Simulation summary

r2SCAN+SOC run on NbSnSe4, 2D form finished: calculated band gap = 0.00 eV